DFT results

transition-state theory on HSE06-D3(BJ)//r2SCAN+rVV10 predicts that the reaction O-Si(nPr)Cl2* + H2O → O-Si(nPr)Cl(OH)* + HCl (co-reactant's ligand exchange; following O-H* + Si(nPr)Cl3 → O-Si(nPr)Cl2* + HCl; the grafted Si is bonded to one O of the surface) on α-cristobalite SiO2(101) with 4.9 Q3 silanols (single Si-OH) per nm² (lateral cell area of 1.63 nm²) (remark: r2SCAN+rVV10 missed its lab check on barriers) has a log10 of the rate constant of crossing the barrier in s⁻¹ (from the adsorbed state, 300 °C) of 6.0 and a log10 of the rate constant of crossing the barrier in s⁻¹ (from the adsorbed state, 400 °C) of 6.8.
transition-state theory on HSE06-D3(BJ)//r2SCAN+rVV10 gives the reaction Br* + H* → HBr(g) (recombinative desorption) at the two atoms of one dimer (Si-Br and Si-H) on silicon (001)-2x1 passivated with chlorine except at the sites involved (lateral cell size 2.36 nm²) (remark: r2SCAN+rVV10 missed its lab check on barriers; the products lie above the transition state; the saddle may be that of another motion) a log10 of the rate constant of crossing the barrier in s⁻¹ (400 °C) of -4.8, a log10 of the rate constant of crossing the barrier in s⁻¹ (600 °C) of -0.5, a log10 of the rate constant of crossing the barrier in s⁻¹ (800 °C) of 2.2 and a log10 of the rate constant of crossing the barrier in s⁻¹ (1000 °C) of 4.1.